Calculated properties

Li2SOH2 (P1), P1 order with 58% unlike pairs by DFT-r2SCAN -> conduction-band effective mass 0.58 m_0